{"compound": "InB3N4", "space_group": "P3m1", "method": "PBEsol", "compression modulus [GPa]": 263}
{"compound": "B3N2As", "space_group": "P3m1", "system": "neutral N vacancy defect (site 3 of 4), 48 atoms/cell", "method": "SOGGA", "average DOS within approximately ±0.4 eV of the Fermi level [states/eV per atom]": 0.103}
{"compound": "Cd4Hg3S5Se2", "space_group": "Cm", "system": "Cl substituting for Se (next to 3 Cd and 1 Hg), 1 out of 6", "method": "LDA", "remark": "doubtful: it includes the strain energy of another functional's geometry", "substitution energy E_sub [eV]": -0.30}
{"compound": "Sc4SnBi", "space_group": "Imma", "method": "r²SCAN", "avg. distance from Bi to its 9 NNs [Å]": 3.079}
{"compound": "Au3Cu", "space_group": "Pm-3m", "system": "Fe substituting for Cu, 1 out of 8", "method": "HSE06", "substitution energy E_sub [eV]": 0.65}
{"compound": "ordered AlAs0.5Sb0.5", "space_group": "Pm", "system": "Cd substituting for Al (site 5 of 6), 8.33% Cd doping", "method": "PBEsol", "remark": "doubtful", "cell spin magnetic moment [μB]": 0.391, "largest atomic spin magnetic moment [μB]": 0.048}
{"compound": "V2Se3", "space_group": "Cm", "system": "(010) surface, film thickness 5.2 Å", "method": "r²SCAN", "remark": "doubtful: the cells may be in different spin or electronic states, so their differences needn't come from the stated change", "average DOS within approximately ±0.2 eV of the Fermi level [states/eV per atom]": 0.263}
{"compound": "RuS", "space_group": "P4/nmm", "system": "2D form, layer number N = 1", "method": "r²SCAN+D3(BJ)", "average DOS within approximately ±0.2 eV of the Fermi level [states/eV per atom]": 0.263}
{"compound": "Ba3InSe4Cl", "space_group": "I4/mcm", "system": "neutral Ba vacancy defect (14-fold site), 36-site supercell, all Δμ = 0 relative to the elemental phases", "method": "r²SCAN+rVV10", "energy of formation [eV]": 8.08}
{"compound": "ordered Ta0.5Nb0.5As0.5P0.5", "space_group": "Cc", "system": "Si substituting for As (site 1 of 2), 1 out of 8", "method": "HSE06", "theoretical energy gap between occupied and unoccupied states [eV]": 0.000}
{"compound": "La3Al2Sn2", "space_group": "Immm", "system": "(100) surface, film thickness 8.8 Å", "method": "HSEsol", "theoretical band gap [eV]": 0.00}
{"compound": "Hf2TaSe6", "system": "neutral Ta-on-Hf antisite defect in a sheet, 36 atoms/cell", "method": "optB86b-vdW", "electron work function [eV]": 5.21}
{"compound": "Ca2IrZn6", "space_group": "P-3m1", "method": "PET-OMat-S (machine-learned potential)", "compression modulus [GPa]": 64}
{"compound": "orthorhombic MgGeN2", "system": "Zn substituting for Ge, 1 out of 8", "method": "r²SCAN", "lattice constant a [Å]": 5.554, "unit-cell parameter b [Å]": 6.612, "c lattice constant [Å]": 5.166, "⟨dNN⟩ (dopant site, 4-fold coordination) [Å]": 1.982, "relative variation of the volume per atom [%]": 1.037}
{"compound": "isoferroplatinum (FePt3)", "system": "Hf substituting for Pt, 1 out of 24", "method": "PBEsol", "remark": "not the ground state; doubtful", "cell spin magnetic moment [μB]": 32.04}
{"compound": "TaWS3Se", "space_group": "P1", "system": "P substituting for Se (next to 2 Ta and 1 W), 1 out of 4", "method": "r²SCAN+D3(BJ)", "average DOS within approximately ±0.4 eV of the Fermi level [states/eV per atom]": 0.421}
{"compound": "CaPdCd", "space_group": "Pnma", "system": "neutral Pd-on-Cd antisite defect, 24 atoms/cell", "method": "LDA", "average DOS within approximately ±0.4 eV of the Fermi level [states/eV per atom]": 0.409}
{"compound": "Ca3Sc2HfAs6", "space_group": "C2/m", "system": "(010) surface, film thickness 17.7 Å", "method": "r²SCAN", "surface energy [J/m2]": 0.82}
{"compound": "Sn2AsTe", "space_group": "R3m", "system": "(11-20) surface, film thickness 6.1 Å", "method": "SCAN+rVV10", "average DOS within approximately ±0.2 eV of the Fermi level [states/eV per atom]": 0.352}
{"compound": "PdNi2Al3", "space_group": "P4/mmm", "method": "LDA", "average DOS within approximately ±0.2 eV of the Fermi level [states/eV per atom]": 0.389}
{"compound": "YAuIn", "space_group": "P-62m", "system": "(10-10) surface, film thickness 13.2 Å", "method": "r²SCAN+SOC", "electron work function [eV]": 3.51}
{"compound": "Au6In2Sn", "space_group": "C2/m", "system": "(100) surface, film thickness 6.5 Å", "method": "HISS", "electron work function [eV]": 4.26}
{"compound": "ordered Si1.5Ge0.5C3", "space_group": "Cm", "method": "MACE-MPA-0 (machine-learned potential)", "Hill shear modulus [GPa]": 116.5, "Young's modulus (Voigt–Reuss–Hill average) [GPa]": 287.3, "maximum zone-centre vibrational frequency of the computational cell [1/cm]": 823.8, "excess enthalpy over a mechanical mixture of Cm Si2C3 and Cm Ge2C3 [meV per atom]": -34.16, "Poisson's ratio from the Hill-averaged bulk and shear moduli": 0.233, "theoretical Vickers hardness (Hv, empirical model) [GPa]": 17.59}
{"compound": "Ti2TaNbN4", "space_group": "I4/mmm", "system": "(100) surface, 4.3 Å film", "method": "r²SCAN", "electron work function [eV]": 2.84}